Calculated properties

- Nd5CuTe4 (I4/m): r²SCAN+rVV10 bulk modulus B 62 GPa
- La4Ge5Si2 (P2/m): r²SCAN bulk modulus B 73 GPa
- Ba3CoO5 (I4/mcm): r²SCAN+U bulk modulus B 78 GPa
- Zr6CN3 (R3): r²SCAN bulk modulus B 199 GPa
- Ti4GeSi7 (I212121): r²SCAN bulk modulus B 146 GPa
- Ca2Cu7Al3 (P2/m): r²SCAN bulk modulus B 96 GPa
- CrGe2 (P6222): r²SCAN bulk modulus B 66 GPa
- ZnMnSiO4 (R-3): r²SCAN+U bulk modulus B 113 GPa
- NbNiOs (P63/mmc): r²SCAN+rVV10 bulk modulus B 291 GPa
- Dy4Hg (R-3m): r²SCAN bulk modulus B 41 GPa
- CaZn7O8 (P3m1): r²SCAN bulk modulus B 136 GPa
- tetragonal platinum(II) sulfide: r²SCAN bulk modulus B 144 GPa
- Li2HgSiO4 (I-42m): r²SCAN bulk modulus B 89 GPa
- Pt3Bi2Se2 (C2/m): r²SCAN bulk modulus B 67 GPa
- ZrIr7 (Fm-3m): r²SCAN bulk modulus B 330 GPa
- Rb4CaCl6 (R-3c): r²SCAN+rVV10 bulk modulus B 19 GPa
- SiPN3 (P21): r²SCAN bulk modulus B 147 GPa
- TiPd5Si (P4/mmm): GGA-PBEsol bulk modulus B 199 GPa
- InSnSe3 (P-31m): r²SCAN+rVV10 bulk modulus B 30 GPa
- Sc3S2 (P63mc): r²SCAN+rVV10 bulk modulus B 89 GPa
- double perovskite Ba2MnMoO6: r²SCAN bulk modulus B 134 GPa
- Sc2InN (P63/mmc): GGA-PBEsol bulk modulus B 108 GPa
- Nb3N2 (R-3c): r²SCAN bulk modulus B 287 GPa
- Mo2SeS3 (P3m1): r²SCAN+D4 bulk modulus B 54 GPa
- Te2SO7 (Pmn21): r²SCAN+rVV10 bulk modulus B 38 GPa
- Er3CuAl3Si2 (P-62m): DFT-LDA bulk modulus B 105 GPa
- B4PF9 (Pnma): r²SCAN bulk modulus B 7 GPa
- GeSb4Te4 (P-3m1): r²SCAN+rVV10 bulk modulus B 37 GPa
- AgHg2InS4 (Cm): r²SCAN+rVV10 bulk modulus B 56 GPa
- Th4As3Se (Pmmm): r²SCAN+rVV10 bulk modulus B 108 GPa
- Li8Au (I4/mmm): r²SCAN bulk modulus B 20 GPa
- MoOsBe (Ima2): r²SCAN bulk modulus B 295 GPa